Crystal  Space group  Method  Remark  Result
cubic elpasolite Rb2NaHoF6  -  DFT (r2SCAN)  4f levels left out  dE_g/dP 123 meV/GPa; calculated slope of E_g versus the natural logarithm of volume -5.12 eV; calculated rate of change of the minimum vertical gap with the natural logarithm of volume -5.12 eV; bulk modulus B 41.7 GPa
Ta3Mo4  No. 166  DFT (r2SCAN)  -  DOS at the Fermi level (SOC included) 0.45 per eV per atom
Ba2HfTiO6  Fm-3m  DFT (r2SCAN)  -  shear modulus μ 112 GPa; E 277 GPa; transverse contraction ratio 0.24; D_calc 7.29 g/cm3; bulk modulus B 176 GPa; universal elastic anisotropy index 0.00
NaAg2Br3  I4/mmm  r2SCAN+rVV10  -  energy separation between the two highest valence bands 0.00 eV